## LiHTa2O6 in R3
AM05 results
remark: doubtful
CBM effective mass: 1.43 m_e

## Ga2CS in R3m
GW (G0W0 from PBE) results
theoretical band gap: 1.43 eV